Simulation summary

formula & case & theory & remark & initial-state O 1s core-level shift (CLS) from the mean O binding energy in the defect-free film [eV] & initial-state O 1s core-level shift (CLS) from the same atom's binding energy in the pristine structure [eV] \\
\hline
amorphous InGaZnO4 quenched at 270 K/ps & O atom (bonded to 1 In and 2 Ga; 1.79 Å from the defect) at interstitial H (charge +1; as a hydroxyl; nearest metals Ga at 2.4 Å, Ga at 2.6 Å, In at 2.7 Å, In at 2.8 Å and Ga at 2.9 Å) & DFT-r2SCAN & not checked against measurements; a learned potential made the glass; without the cell's charged background, about 0.2 eV higher per unit of positive charge; with the core hole its sign may differ & 1.17 & 0.35 \\